{"formula": "gaseous PCl2", "case": "name: phosphorus dichloride", "xc": "ωB97X-D3(BJ)", "zero-point energy [eV]": 0.081}
{"formula": "gaseous GaMe(OH)2⁺", "case": "doublet, cation of: dihydroxo(methyl)gallium", "xc": "ωB97X-D3(BJ)", "zero-point energy [eV]": 1.622}